DFT results

At the PBEsol ΔSCF on r²SCAN+rVV10 geometries level, a surface Hf atom (bonded to 4 O and 3 Cl, and to O of the adsorbate; 1.9 Å below the adsorbate-free surface's top heavy atom) beside intact adsorbed MeOH on chlorine-passivated monoclinic HfO2(-111), 2.3 terminal + 6.9 bridging Cl per nm² (areal coverage of 0.76 per square nanometer) (remark: its lab check passed, but had no case like this; less sure for a transition metal in a compound) shows a core-level Hf 4f7/2 binding-energy shift (relative to the substrate's own line) of 0.32 eV.